{"compound": "rock-salt YN", "system": "neutral hydrogen interstitial, simulation box of 32 atoms", "method": "DFT-PBE", "maximum host-atom displacement [Å]": 0.124}
{"compound": "Ba₃Al₂Si₂", "space_group": "Immm", "system": "(010) facet, film 5.1 angstroms in thickness", "method": "DFT (r2SCAN)", "work function Φ [eV]": 2.25}
{"compound": "GeSi₂N₄", "space_group": "Cc", "system": "neutral germanium antisite on the silicon site (site 2 of 2), simulation box of 28 atoms", "method": "DFT-PBEsol", "mean radial displacement of the defect's first coordination shell (positive outward) [Å]": 0.090, "maximum host-atom displacement [Å]": 0.095}
{"compound": "KLaTi₂O₆", "space_group": "I4̄2m", "system": "(100) facet, film 8.3 angstroms in thickness", "method": "DFT-PBE", "γ_surf [J/m2]": 0.79}
{"compound": "SnGeSe4", "system": "sheet", "method": "WC", "theoretical band gap E_g [eV]": 0.22}
{"compound": "WMo₂Si₆", "space_group": "C222", "system": "neutral missing molybdenum atom, supercell size: 36 atoms, reference: pure elements", "method": "r2SCAN+rVV10", "remark": "doubtful: it includes the strain energy of another functional's geometry", "E_f [eV]": 3.19}
{"compound": "CdZn₃O₄", "space_group": "P3m1", "system": "neutral missing cadmium atom, supercell size: 32 atoms, reference: pure elements", "method": "MACE-MPA-0 (machine-learned potential)", "E_f [eV]": 3.68}
{"compound": "W₂SSeTe₂", "space_group": "P3m1", "system": "neutral missing tungsten atom (next to 3 S and 3 Se), simulation box of 24 atoms", "method": "r2SCAN+rVV10", "mean radial displacement of the defect's first coordination shell (positive outward) [Å]": 0.053, "maximum host-atom displacement [Å]": 0.144}
{"compound": "Pt₂SSe₃", "space_group": "P3m1", "system": "antimony on the sulfur site, 1 of 4 replaced", "method": "r2SCAN+rVV10", "remark": "doubtful: it includes the strain energy of another functional's geometry", "substitutional energy [eV]": 0.05}
{"compound": "Sn₃GeTe₂S₂Se₄", "system": "nanosheet", "method": "DFT (r2SCAN)", "remark": "doubtful", "work function Φ [eV]": 5.09}
{"compound": "TiNbGe₄", "space_group": "Amm2", "system": "neutral carbon interstitial, supercell size: 30 atoms, reference: pure elements", "method": "r2SCAN+D3(BJ)", "remark": "doubtful: it includes the strain energy of another functional's geometry", "E_f [eV]": 2.42}
{"compound": "LiAg3", "space_group": "P63/mmc", "system": "neutral Li vacancy, under +3% of biaxial strain in the (0001) plane, 24-atom cell", "method": "DFT-PBEsol", "remark": "doubtful", "DOS within ~0.4 eV of E_F [states/eV per atom]": 0.272}
{"compound": "InGa₂N₃", "space_group": "P3m1", "system": "germanium on the gallium site (site 4 of 4), 25% Ge doping", "method": "AM05", "remark": "doubtful", "M_tot per cell [Bohr magnetons]": 0.100, "largest local spin magnetic moment μ_spin [Bohr magnetons]": 0.025}
{"compound": "SnPb₃Te₄", "space_group": "Pm3̄m", "method": "DFT-PBE", "remark": "doubtful: the cell and its end members may not have kept one structure", "ΔH_mix relative to SnTe (Fm3̄m) and PbTe (Fm3̄m) [meV/atom]": 4.407}
{"compound": "TiMo₃N₄", "space_group": "P3̄m1", "system": "boron on the nitrogen site (next to 3 Mo and 3 Ti), 25% B-doped, under +2% (0001) epitaxial strain", "method": "DFT (LDA)", "lattice parameter along the a axis [Å]": 2.867, "cell length c [Å]": 11.18, "mean dopant-site bond length (CN = 6) [Å]": 2.205, "atomic volume change ΔΩ/Ω_0 [%]": 1.831}
{"compound": "GaAlPSb", "space_group": "Cm", "system": "at a (101̄0) biaxial strain of -1.5%, indices referred to the ordered structure's axes", "method": "DFT-PBEsol", "lattice parameter along the a axis [Å]": 7.151, "length of lattice vector b [Å]": 4.026, "cell length c [Å]": 7.044}
{"compound": "Li4SSe", "space_group": "R-3m", "system": "(11-20) surface, 10.4 Å film", "method": "hybrid DFT (HSE06)", "theoretical minimum direct energy gap [eV]": 4.056}
{"compound": "S", "space_group": "Pm3̄m", "method": "optB88-vdW", "bulk modulus B [GPa]": 80, "experiment": "S (orthorhombic, Fddd): bulk modulus 7.7 GPa"}
{"compound": "chalcopyrite AgGaS₂", "system": "neutral missing silver atom, simulation box of 32 atoms", "method": "PBEsol+D3(BJ)", "remark": "doubtful", "M_tot per cell [Bohr magnetons]": 0.301, "largest local spin magnetic moment μ_spin [Bohr magnetons]": 0.024}
{"compound": "L10 FePt", "space_group": "P4/mmm", "system": "(110) facet, film 7.6 angstroms in thickness", "method": "DFT-PBEsol", "net spin moment [μB/atom]": 1.71}
{"compound": "Cd2ZnS2Se", "space_group": "Imm2", "system": "(100) surface, 4.1 Å film", "method": "HSE06@PBE", "EA [eV]": 3.39}
{"compound": "Ni", "space_group": "Fm-3m", "system": "(001) surface, 5.2 Å film", "method": "DFT-PBE", "remark": "doubtful: it includes the strain energy of another functional's geometry", "γ_surf [J/m2]": 2.26, "experiment": "Ni (Fm-3m): mean surface energy 1.86 J/m²"}
{"compound": "WMoGe₂Si₂", "space_group": "Cmmm", "system": "(100) facet, film 7.0 angstroms in thickness", "method": "DFT-PBE", "work function Φ [eV]": 4.31}
{"compound": "thortveitite (Sc₂Si₂O₇)", "space_group": "C2/m", "system": "(110) facet, film 10.1 angstroms in thickness", "method": "AM05", "EA [eV]": 2.75}